DFT results

| Crystal | Space group | Method | Result |
|---|---|---|---|
| ScCo2Al | P4/mmm | r²SCAN | colour CIELAB (L*) 77; colour CIELAB (a*) -2; colour CIELAB (b*) 5; colour CIELAB (C*) 6 |
| gadolinium magnesium carbide (Gd$_6$Mg$_{23}$C) | Fm$\bar{3}$m, no. 225 | r²SCAN | log moment slope with log volume 0.07; hydrostatic bulk modulus 42.1 GPa |
| La2Rh2Cu | Immm | r²SCAN | permittivity at 633 nm (ε1) 5.4; permittivity at 633 nm (ε2) 19 |
| C$_2$H$_{16}$B$_9$N | P2$_1$, no. 4 | r²SCAN+rVV10 shifted to the HSE06 gap | refractive index at long wavelengths 1.81; electronic permittivity 3.26; refractive index at 589 nm 1.85; birefringence at long wavelengths 0.247; birefringence at 589 nm 0.286; Abbe number 26 |
| yavapaiite-type BaGeO$_8$P$_2$ | C2/m, no. 12 | r²SCAN | electron mass (along b) 0.47 m_e; electron mass (at 29° from c) 0.74 m_e; electron mass (at 29° from the normal to the bc plane) 0.92 m_e |
| calcium europium vanadium oxide (CaEu$_2$V$_2$O$_8$) | R$\bar{3}$m, no. 166 | r²SCAN | electron density of states mass 2.9 m_e; effective density of conduction states at 300 K 1.2e+20 per cm³; distance to the next conduction band of its spin 0.23 eV; distance to the conduction bottom of the other spin 0.28 eV; hole density of states mass 38 m_e; effective density of valence states at 300 K 5.9e+21 per cm³ |
| intermetallic Mg$_2$AgAu$_5$ | Pbam, no. 55 | r²SCAN | states at Fermi level with spin-orbit coupling 0.28 per eV per atom |
| C$_{13}$H$_{11}$CuNO$_4$ | Cc, no. 9 | r²SCAN+rVV10 | electrons per atom (filled shells, N 2p) 3.5; band centre from the valence band top (filled shells, N 2p) -5.07 eV; electrons per atom (filled shells, H 1s) 0.6; band centre from the valence band top (filled shells, H 1s) -6.53 eV; electrons per atom (filled shells, Cu 3d) 9.2; band centre from the valence band top (filled shells, Cu 3d) -2.23 eV |